Calculated properties

compound; symmetry; system; measured; theory; result
Ga3 In1 Te4; P3m1; (0001) in-plane biaxial strain of +4.5%; -; PBE+D3(BJ); "energy difference ΔE with respect to the unstrained lattice 26.52 meV/atom; half-trace of the in-plane stress tensor (compression negative) 2.858 GPa"
zinc-blende AlP; F-43m; -0.8% biaxial strain in the (001) plane; unstrained AlP (F-43m): band gap 2.45 eV (300 K, indirect); GW (G₀W₀@PBE); computed E_gap 2.3 eV
Li2 O9 V4; C2/c; -; -; PBE+U; formation energy per atom -2.5 eV/atom
Mn1 Ni9 Pt2; P4/mmm; -; -; PET-OMat-S (machine-learned potential); incompressibility 191 GPa